First-principles data

DFT-r2SCAN run on SrRu2O6 (P-31m), cesium dopant on a strontium site, dopant: Cs, 25% finished: lattice constant a = 5.273 Å, lattice constant c = 5.289 Å, mean distance from the doped site to its 6 nearest neighbours = 2.736 Å, change in volume per atom = 4.037 %
r2SCAN+D3(BJ) run on NbW3S6Se2 (Imm2) finished: lattice constant a = 3.245 Å, lattice constant b = 24.87 Å, lattice constant c = 5.620 Å
DFT-r2SCAN run on Hf2VN3 (P-3m1) (remark: doubtful) finished: lattice constant a = 3.156 Å, lattice constant c = 7.441 Å
DFT-r2SCAN run on Hf3VO8 (C2/m), S substituting for O (site 3 of 3), 1 in 32 finished: lattice constant a = 9.513 Å, lattice constant b = 6.345 Å, lattice constant c = 4.801 Å, mean distance from the doped site to its 3 nearest neighbours = 2.442 Å, change in volume per atom = 1.802 %
DFT-r2SCAN run on Ca2Rh3As (R-3m), gold dopant on a rhodium site, substituted fraction x = 1/12 finished: lattice constant a = 5.535 Å, lattice constant c = 12.07 Å, mean distance from the doped site to its 12 nearest neighbours = 2.946 Å, change in volume per atom = 1.574 %
DFT-r2SCAN run on B2 RhIn, hafnium dopant on a rhodium site, substituted fraction x = 1/16 finished: lattice constant a = 3.227 Å, mean distance from the doped site to its 8 nearest neighbours = 2.925 Å, change in volume per atom = 2.149 %
DFT-r2SCAN run on kutnahorite (CaMnC2O6), lanthanum dopant on a calcium site, substituted fraction x = 1/4 finished: lattice constant a = 4.916 Å, lattice constant c = 16.40 Å, mean distance from the doped site to its 6 nearest neighbours = 2.465 Å, change in volume per atom = 1.900 %
r2SCAN+D3(BJ) run on Nb2W2S3Se5 (Pm), iodine dopant on a selenium site (site 1 of 5), substituted fraction x = 1/10 finished: lattice constant a = 5.793 Å, lattice constant b = 3.350 Å, lattice constant c = 12.82 Å, mean distance from the doped site to its 3 nearest neighbours = 2.769 Å, change in volume per atom = 1.613 %
DFT-r2SCAN run on Cd7S6Se (P1), zinc dopant on a cadmium site (site 4 of 7), substituted fraction x = 1/14 finished: lattice constant a = 4.156 Å, lattice constant b = 9.276 Å, lattice constant c = 10.19 Å, mean distance from the doped site to its 4 nearest neighbours = 2.368 Å, change in volume per atom = -1.858 %
DFT-r2SCAN run on Au2AgAl (P4/mmm) finished: lattice constant a = 3.100 Å, lattice constant c = 6.942 Å, density = 13.16 g/cm³, mean distance to the nearest neighbour = 2.739 Å, shortest distance between two atoms = 2.678 Å
DFT-r2SCAN run on MoCo (Pmma) finished: lattice constant a = 4.237 Å, lattice constant b = 2.619 Å, lattice constant c = 4.565 Å, density = 10.15 g/cm³, mean distance to the nearest neighbour = 2.572 Å, mean distance from Co to its 12 nearest neighbours = 2.611 Å
r2SCAN+D3(BJ) run on TiSn3SSe7 (Pm), arsenic dopant on a selenium site (site 3 of 7), substituted fraction x = 1/14 finished: lattice constant a = 6.521 Å, lattice constant b = 3.728 Å, lattice constant c = 12.24 Å, mean distance from the doped site to its 3 nearest neighbours = 2.714 Å, change in volume per atom = -0.692 %
DFT-r2SCAN run on lithium niobite (LiNbO2), silicon dopant on an oxygen site, substituted fraction x = 1/16 finished: lattice constant a = 2.941 Å, lattice constant c = 11.48 Å, mean distance from the doped site to its 6 nearest neighbours = 2.568 Å, change in volume per atom = 13.18 %
DFT-PBEsol run on ZnTe (P6422) finished: lattice constant a = 4.262 Å, lattice constant c = 9.577 Å
DFT-r2SCAN run on Ru2Al3 (I4/mmm), As substituting for Ru, 5.56% As finished: lattice constant a = 3.092 Å, lattice constant c = 14.30 Å, mean distance from the doped site to its 14 nearest neighbours = 2.858 Å, change in volume per atom = 1.145 %
DFT-r2SCAN run on diyttrium tritelluride (Y2Te3) (Fddd), zirconium dopant on an yttrium site (site 1 of 2), substituted fraction x = 1/16 finished: lattice constant a = 8.734 Å, lattice constant b = 12.29 Å, lattice constant c = 25.98 Å, mean distance from the doped site to its 6 nearest neighbours = 2.960 Å, change in volume per atom = -1.560 %